Simulation summary

* Ag₆Zn₅Al (space group Cmmm, no. 65): DFT-r2SCAN first-neighbor distance r(Ag–Zn) 2.71 Å, first-neighbor distance r(Ag–Al) 2.73 Å
* NaPu(PO₄)₂ (space group C2/m, no. 12): r²SCAN+U first-neighbor distance r(P–O) 1.47 Å, first-neighbor distance r(Pu–O) 2.12 Å, first-neighbor distance r(Na–O) 2.27 Å
* FePd₂Pt (space group P4/mmm, no. 123): DFT-r2SCAN first-neighbor distance r(Fe–Pd) 2.64 Å, NN Pt–Pt separation 2.73 Å
* Y₆ON₅ (space group C2/m, no. 12): DFT-r2SCAN first-neighbor distance r(Y–N) 2.40 Å, first-neighbor distance r(Y–O) 2.47 Å
* TiNbCu (space group P4/nmm, no. 129): DFT-r2SCAN NN Cu–Cu separation 2.59 Å, first-neighbor distance r(Ti–Cu) 2.66 Å, NN Nb–Nb separation 2.78 Å
* BaBiO3 (space group R-3): DFT-r2SCAN first-neighbor distance r(Bi–O) 2.25 Å, first-neighbor distance r(Ba–O) 2.61 Å
* Na₄CdH₆ (space group Cc, no. 9): DFT-r2SCAN first-neighbor distance r(Cd–H) 1.79 Å, first-neighbor distance r(Na–H) 2.21 Å
* SiO₂ (space group P1̄, no. 2): DFT-r2SCAN first-neighbor distance r(Si–O) 1.61 Å